Simulation summary

| crystal | symmetry | system | theory | remark | result |
|---|---|---|---|---|---|
| amorphous 5:1:3 indium-gallium-zinc oxide | - | In atom (bonded to 5 O at 2.08 to 2.31 Å), sample 3, generated by quenching, no defect introduced | r²SCAN with semicore states | such values missed their lab check, which had only other elements; a learned potential made the glass | ¹¹⁵In quadrupolar coupling constant C_Q 199 MHz |
| gas-phase dissociative ionization e⁻ + WO2(OMe)2 → WO(OMe)2 + O⁺ + 2 e⁻ | - | - | B2GP-PLYP-D3(BJ)//ωB97X-D3(BJ) | not checked against measurements | thermodynamic threshold energy at 0 K 20.72 eV |
| gas-phase reaction HfCpCl3 + Si(OH)2(OSiH3)2 → Hf(OSi(OH)(OSiH3)2)Cl3 + CpH | - | second reactant: a molecular model of a geminal silanol; surface modeled: silica | PBE0-D3(BJ)//ωB97X-D3(BJ) | not checked against measurements; another of the model's groups binds in the highest saddle, which may lie too low; part of the path wasn't followed, so the barrier may be higher | activation enthalpy ΔH‡ at 298 K for the singlet pathway from isolated reactants 34.9 kJ mol⁻¹ |
| diamond cubic Si | Fd-3m | interstitial C next to interstitial H, net spin 0 μB at charge +1 and 1 μB at charge 0 | DD-r²SCAN | such values missed their lab check | vertical photoluminescence energy for electron capture at charge +1 0.55 eV; vertical photoionisation energy for electron release from charge state 0 0.82 eV; vertical optical emission energy, defect to valence band, charge 0 before capture 0.33 eV; vertical optical ionization energy, hole to the valence band, initial charge state +1 0.60 eV |
| OH⁻ attack on a SiH(GeH3)(OH)-GeH3 cluster representing SiGe with Si–Ge bond rupture in aqueous medium | - | plus 3 explicit H2O, etchant conc. 1 M, proceeding associatively | ωB97M-V/C-PCM//B3LYP-D4 | this method missed its lab check | relative Gibbs energy of the post-reaction complex (25 °C, separated reactants as zero) -88.9 kJ mol⁻¹ |
| hexagonal gallium nitride | - | H_i-P_N pair, defect charge of -1 | r²SCAN | such values missed their lab check, which had only other elements | initial-state Ga 2p core-level shift ΔEB with respect to the perfect crystal for the atom at 0.3 Å from the defect centre -0.80 eV; average initial-state Ga 2p core-level shift (CLS, binding-energy scale) from pristine bulk for 2 atoms in the shell 3.1 Å from the defect center, lower in value of the shell's 2 environments -0.59 eV; initial-state Ga 2p core-level shift (CLS, binding-energy scale) from pristine bulk for one atom in the shell 3.1 Å from the defect center, higher in value of the shell's 2 site classes -0.34 eV; ΔEB(Ga 2p) relative to the perfect crystal (initial state, mean of 2 atoms 3.4 Å from the defect centre) -0.23 eV; initial-state Ga 2p core-level shift ΔEB with respect to the perfect crystal for the atom at 3.5 Å from the defect centre -0.24 eV; initial-state Ga 2p core-level shift ΔEB with respect to the perfect crystal for the atom at 4.4 Å from the defect centre -0.27 eV |
| gas-phase abstraction Ir(acac)(CO)2 + Cl → Ir(CH3C(O)CHC(CH2)O)(CO)2 + HCl | - | acac: acetylacetonate | r²SCAN-D4//ωB97X-D3(BJ) | the same calculation in ωB97M-V missed its lab check on transition metals' reaction enthalpies | ΔH_rxn at 298 K -57.5 kJ mol⁻¹ |
| gaseous Ru(OH)⁻ | - | anion of: hydroxoruthenium | ωB97M-V//ωB97X-D3(BJ) | a ground state's spin is unsure | ground-state spin multiplicity (2S + 1) 5 |
| individual Cu atom on the (110) surface of Pd | - | - | PBEsol | - | adatom–Pd bond length (shortest) at the lowest-barrier diffusion transition state 2.39 Å; Δz from the clean surface's topmost atom, at the saddle point of the hop with the lowest activation energy 1.04 Å; net atomic charge from Bader analysis at the saddle of the easiest hop 0.21 e; abs(ms) of the adatom from Hirshfeld partitioning, saddle point of the lowest-barrier hop 0.00 μ_B |
| amorphous HfO2 with 6.7 OH per nm² | - | tetrakis(tert-butoxo)hafnium adsorbed on a full inhibitor layer of acetylacetone (enol) (bound by Hacac + OH* → C5H7O2* + H2O; 3.3 per nm²), 1.19 nm² cell | transition-state theory on rev-vdW-DF2//r²SCAN+rVV10 | not checked against measurements; crowded by its periodic images; one patch of a glass that a learned potential made; with estimated vibrations | log10 of the molecular desorption rate constant in s⁻¹ at 150 °C 11.5 |
| clean Rh(111) | - | N atom (in C6H18HfN3; bonded to 2 C and Hf, and to Rh of the surface; one of 2 alike) of the adsorbed product of the step Hf(NMe2)4 → Hf(NMe2)3* + NMe2*, coverage 1.01 × 10¹⁴ cm⁻² | r²SCAN ΔSCF on r²SCAN+rVV10 geometries | not checked against measurements; the product may have lower forms | N 1s core-level shift relative to N bonded to 2 C and Hf in gas-phase Hf(NMe2)4 (adsorbate-free surface's work function added) 0.66 eV; initial-state contribution to the N 1s core-level shift relative to N bonded to 2 C and Hf in gas-phase Hf(NMe2)4, with the work function of the adsorbate-free surface added 3.04 eV; final-state (screening) part of the N 1s shift (relative to N bonded to 2 C and Hf in gaseous Hf(NMe2)4, after adding the adsorbate-free surface's work function) -2.38 eV |
| gas-phase dissociation ZnMe2(PH3) → ZnMe(PH3) + CH3 | - | - | ωB97M-V//ωB97X-D3(BJ) | not checked against measurements | bond dissociation energy (BDE) at 0 K 3.20 eV |
| MoS2/WS2/MoS2 van der Waals heterostructure with the stacking sequence AbA/BcB/AbA | - | anion positions in capital letters, lowest plane first, strained to remove the lattice mismatch | r²SCAN+rVV10 | not checked against measurements | vdW gap d_vdW between layers 1 and 2 from the bottom (atomic plane to atomic plane) 3.120 Å; vdW gap d_vdW between layers 2 and 3 from the bottom (atomic plane to atomic plane) 3.120 Å |
| gaseous GaMe2(NSi2H6) | - | name: (disilylamido)dimethylgallium | ωB97M-V without VV10//ωB97X-D3(BJ) | not checked against measurements | isotropic static electronic polarizability 16.8 Å^3 |
| Ge(100)-(2×1), with one H on each dimer atom | - | band of the rock of CH3 bonded to C (mixed with the rock of CH2 bonded to C and N; the 3rd highest in wavenumber of 4 such; one mode per cell) at the reacting site after the step Ge-H* + Hf(NEtMe)4 → Ge-Hf(NEtMe)3* + HNEtMe, 1.3 nm² cell | PBEsol | not checked against measurements; the product may have lower forms; rough, from few k-points | IIR per cell (in-plane, x + y) 3.4 km/mol |
| the reaction CH3C(CH2)CH3* → CH3C(CH2)CH2* + H* on Mo(321) | - | - | harmonic transition-state theory on r²SCAN+rVV10//rev-vdW-DF2 | the same calculation in rev-vdW-DF2 missed its lab check on barriers | log10 of the forward rate constant in s⁻¹ at 200 °C 10.9; log10 of the forward rate constant in s⁻¹ at 300 °C 11.2; log10 of the forward rate constant in s⁻¹ at 400 °C 11.4; 300 °C reverse rate constant per site at unit coverages, log10(k/s⁻¹) 1.4; reactive sticking coefficient at 300 °C (log10) 0.0 |
| gas-phase oxidative addition of HI to Co(CO)3 to form CoHI(CO)3 | - | - | transition-state theory with Eckart tunneling on PW6B95-D3(BJ)//ωB97X-D3(BJ) | the same calculation in ωB97M-V missed its lab check on rates; overstated, as the saddle lies below the reactants; may be far slower at low pressure | log₁₀ of the rate coefficient in cm³ molecule⁻¹ s⁻¹ at 100 °C in the high-pressure limit -9.9; log₁₀ of the rate coefficient in cm³ molecule⁻¹ s⁻¹ at 200 °C in the high-pressure limit -10.3; log₁₀ of the rate coefficient in cm³ molecule⁻¹ s⁻¹ at 300 °C in the high-pressure limit -10.6; log₁₀ of the rate coefficient in cm³ molecule⁻¹ s⁻¹ at 400 °C in the high-pressure limit -10.9 |
| O vacancy near the interface of SiO2 on a Si0.75Ge0.25(110) layer strained to the Si lattice | - | site in the amorphous SiO2 film, 4.7 Å off interface 2, CN = 2 (Si) | TASK | one site in one model; the same calculation in HSE06 missed its lab check | defect effective U parameter centered on charge state +1 -3.14 eV |
| low-density amorphous InGaZnO4 (5.24 g/cm³) | - | Zn atom (bonded to 4 O at 1.89 to 2.14 Å), sample 6, generated by quenching, no defect introduced | r²SCAN | such values missed their lab check; a learned potential made the glass | C_Q (e²qQ/h) of ⁶⁷Zn 26.3 MHz; electric-field-gradient (EFG) asymmetry η 0.78 |
| H_i near the interfaces of HfO2 with a SiO2 interlayer on Si(110) | - | 2.7 Å into the amorphous SiO2 from interface 4, the lower (110) face of Si against SiO2, bonded to 1 O at charge +1, bonded to 1 H at charge -1 | HISS | one site in one model; the defect moves or rebonds away from this site; its depth differs with its charge; the same calculation in HSE06 missed its lab check | defect effective U parameter centered on charge state 0 0.07 eV |
| Si2N2O (disilicon dinitride oxide) | - | O PKA, sinoite-type, a > b > c, coordinated by 2 Si, 200-atom cell, T = 0 K, initial velocity ~3° from directly away from one bonded atom, 29° from a bond vector toward a neighbor, 99° to c, aimed to miss the N atom 2.7 Å ahead by 0.5 Å, one run at a recoil energy of 20.6 eV | r²SCAN molecular dynamics | - | potential energy increase ΔU with respect to the ideal lattice after 2.85 fs 5.43 eV; potential energy increase ΔU with respect to the ideal lattice after 4.31 fs 9.87 eV; potential energy increase ΔU with respect to the ideal lattice after 5.92 fs 9.30 eV; potential energy increase ΔU with respect to the ideal lattice after 9.08 fs 5.97 eV; potential energy increase ΔU with respect to the ideal lattice after 12.65 fs 8.68 eV; potential energy increase ΔU with respect to the ideal lattice after 19.11 fs 11.33 eV |
| MoCl4 + SiF2 → Mo(SiClF2)Cl3 (insertion, gas phase) | - | - | r²SCAN-D4//ωB97X-D3(BJ) | the same calculation in ωB97M-V missed its lab check on transition metals' reaction enthalpies | ΔH_rxn at 298 K -165.6 kJ mol⁻¹ |
| Se-doped wurtzite ZnO (4.17% anion substitution) | - | Zn48O46Se2 periodic cell, no epitaxial constraint, relaxed lattice | PBEsol | not checked against measurements | kt2 (electromechanical coupling) 6.6 % |
| glassy Ga2O3 | - | O atom (neighbours Ga at 1.76 Å (which has 4 O), Ga at 1.84 Å (4 O), Ga at 2.31 Å (5 O); 2.77 Å from the defect) at an O vacancy (charge +2; the missing O was bonded to 3 Ga; nearest metals Ga at 2.1 Å, Ga at 2.4 Å, Ga at 3.0 Å, Ga at 3.2 Å and Ga at 3.5 Å) | r²SCAN ΔSCF | not checked against measurements; a learned potential made the glass; the structure isn't a minimum in HSE06; includes a lasting rearrangement of the glass; without the cell's charged background, about 0.2 eV higher per unit of positive charge | ΔBE(O 1s) relative to the O mean in the defect-free film 0.01 eV |
| bond-breaking step that turns adsorbed HfHCl into adsorbed HfH plus chlorine adatom on Hf/N-terminated HfN(100) | - | - | rev-vdW-DF2 | this method missed its lab check; the program warned about an electronic state | barrier height from the adsorbed reactant to the transition state 1.12 eV |
| amorphous Al2O3 with 7.2×10¹⁴ OH/cm² | - | HfCl4 adsorbed on a full inhibitor layer of butylphosphonic acid (bound by BuPO3H2 + OH* → PC4H10O3* + H2O; 5.4 per nm²), less one molecule per cell,, 1.11 nm² surface unit cell | rev-vdW-DF2//r²SCAN+rVV10 | not checked against measurements; it binds more strongly between the inhibitors; one patch of a glass that a learned potential made; the reference layer relaxed to a lower form; the slab has a lower form | adsorption energy of the intact molecule, negative when bound -0.68 eV |
| gaseous ZrCpCl3 | - | name: trichloro(cyclopentadienyl)zirconium | binary-encounter-Bethe (BEB) theory on Hartree-Fock orbitals with an ωB97M-V threshold | not checked against measurements; Hartree-Fock's electronic state may differ from DFT's | peak total electron-impact ionisation cross-section 22.6 Å²; energy of the electron-impact ionisation cross-section maximum 74 eV |
| clean W(110) | - | reaction HfCp(OMe)3 → C8H13HfO3* + H* (by C-H scission; HfCp(OMe)3 = (cyclopentadienyl)trimethoxohafnium) at a full inhibitor layer of bis(dimethylamino)dimethylsilane (bound by SiMe2(NMe2)2 → SiC4H12N* + C2H6N*; 1.3 per nm²), 1.48 nm² surface unit cell | r²SCAN+rVV10 | not checked against measurements | ETS relative to the separated reactants 0.76 eV; activation barrier from the adsorbed state 1.42 eV; TS energy on the inhibited surface relative to that on the uninhibited surface, each at its best site 4.06 eV; reaction energy with the products still adsorbed, referenced to the separated reactants -0.14 eV |
| clean monoclinic ZrO2(-111) slab | - | C atom (bonded to 3 H and N; one of 4 alike) of intact adsorbed SiMe2(NMe2)2, coverage 0.75 × 10¹⁴ cm⁻² | HSE06 ΔSCF on r²SCAN+rVV10 geometries | its lab check passed, but had no case like this | C 1s XPS peak position on a binding-energy scale zeroed at the adsorbate-free surface's vacuum level and calibrated with one measured line 291.03 eV |
| alpha-quartz silica | No. 154 | C_O-B_Si pair, most stable geometry for each charge state | DD-r²SCAN | the supercell may bias an open shell's anisotropy; not checked against measurements | strain derivative of the defect formation energy, dE_f/dε, for biaxial tension in the (001) plane, q = -1, EF at the VBM -4 meV/%; lowest slope of formation energy vs. tensile strain among defect orientations, uniaxial stress along [100], charge -1, Fermi level at the valence band maximum -23 meV/%; formation energy change per unit tensile strain under [100] uniaxial stress, highest value over orientations, q = -1, EF at the valence band maximum 21 meV/% |
| CHCHCHC(ads) → CCHCHC(ads) + H(ads) on Al-terminated γ-TiAl(110) | - | - | RPBE//rev-vdW-DF2 | not checked against measurements | energy change of the surface reaction, each species adsorbed on its own -0.25 eV |
| O vacancy with added S near the amorphous Al2O3/amorphous InGaZn4O7 interface | - | a-Al2O3 side of interface 1, d = 0.1 Å | TASK | one site in one model; shallow levels aren't counted; the defect moves or rebonds away from this site; includes a wider rearrangement of the stack; a charge that is stable in HSE06 wasn't tried in r2SCAN; its depth differs with its charge | stable charge state at the VBM of amorphous InGaZn4O7 2 e; stable charge state with the Fermi level at the conduction band minimum of a-InGaZn4O7 0.00 e |